Simulation summary

At the GGA-PBE level, SnGe$_3$HfSiP$_8$ (Pm) shows a density of electronic states g(E) within roughly 0.4 eV on either side of the Fermi level of 0.272 states/eV per atom.
According to BLYP, ordered Hf$_{0.5}$Zr$_{0.5}$Ta$_{0.5}$Nb$_{0.5}$O$_4$ (Cmm2) (remark: doubtful) has a density of electronic states g(E) within roughly 0.4 eV on either side of the Fermi level of 0.507 states/eV per atom.
At the GGA-PBEsol level, Ta$_2$TiC$_3$ (C2/m) (ε = -4.5% along [100], all other strain components zero) shows a density of electronic states g(E) within roughly 0.4 eV on either side of the Fermi level of 0.285 states/eV per atom, a ΔE vs. the undeformed cell of 52.19 meV/atom and a uniaxial stress (+ tensile, − compressive) of -37.99 GPa.
According to GGA-PBEsol, Zr$_3$Ti$_4$N$_7$ (C2/m) (-1.6% axial strain in the [001] direction) has a density of electronic states g(E) within roughly 0.4 eV on either side of the Fermi level of 0.394 states/eV per atom, a ΔE vs. the undeformed cell of 4.149 meV/atom and a uniaxial stress (+ tensile, − compressive) of -7.957 GPa.